Simulation summary

Task: estimate the HSE06 on r²SCAN geometries result for an O atom (bonded to 1 Ga and 2 Zn; 2.82 Å from the defect) at an O vacancy holding one H (charge +1; as H on metal; the missing O was bonded to 3 In and 1 Zn; nearest metals Zn at 1.9 Å, In at 2.0 Å, In at 2.4 Å, In at 2.4 Å and Ga at 3.5 Å) in InGaZnO$_4$ (amorphous) (remark: such values missed their lab check; a learned potential made the glass).
Answer: oxygen-17 quadrupolar coupling C_Q 5.85 MHz